Computed values

Li2ThMoN4 (space group I-42m) by DFT (r2SCAN) -> ν_NQR(⁷Li) 0.138 MHz, ⁷Li QCC 0.277 MHz